Calculations on N on O's site next to Na on Mg's site in MgO (space group Fm-3m) (charge +1, spin 1/2, about Cs symmetry, nucleus: O with 6 Mg at 2.09 to 2.15 Å, 2.71 Å from the atom with the most spin, mean of 2 alike) with DD-PBE0 on HSE06 geometries (remark: this charge is never the stable one) yield an isotropic ¹⁷O hyperfine coupling a of -4.51 MHz, an axial ¹⁷O hyperfine coupling b (A∥ = a + 2b) of -4.22 MHz and a net spin on the atom (in its Voronoi cell) of 0.022 electrons.